Calculated properties

Hf–O bond cleavage by H3PO4 in the hafnium silicate cluster model HfF3-OSi(OH)3 in aqueous solution, 3 further explicit waters, etchant at 1 mol/L, a path on which the metal first binds the new group by r2SCAN-D4/SMD//B3LYP-D4 (remark: this method missed its lab check; includes the metal's uptake of water; the metal may hold too few waters; forms with a further bridge, which can be much lower, were left out) → ΔGRC relative to isolated reactants (T = 25 °C) -84.4 kJ mol⁻¹, G_rel of the 1st intermediate (intact bond, new metal-bound group other than H2O, T = 25 °C, referenced to separated reactants) -48.9 kJ mol⁻¹, Gibbs free energy of the second intermediate (bond intact, new non-water ligand on the metal) relative to the separated reactants at 25 °C -103.2 kJ mol⁻¹, G(TS3, H transfer) − G(isolated reactants) at 25 °C -90.6 kJ mol⁻¹, G_rel of intermediate 3 (bond intact, new non-H2O ligand on metal, zero at separated reactants, 25 °C) -92.5 kJ mol⁻¹, ΔG(separated reactants → product complex) at 25 °C -99.8 kJ mol⁻¹
one Sn atom on free-standing monolayer 1H-TaS2 with one S vacancy in the upper face by r2SCAN+rVV10 on rev-vdW-DF2 geometries (remark: this method missed its lab check; noisy, as this method makes the sheet falsely magnetic) → E_sheet + E_free atom − E_sheet+atom at the most stable site 3.31 eV, transition-state energy for penetration relative to the free atom 1.41 eV, energy at the most stable site relative to an adatom on the pristine sheet 0.23 eV, ETS for penetration vs. adatom on the pristine sheet 4.95 eV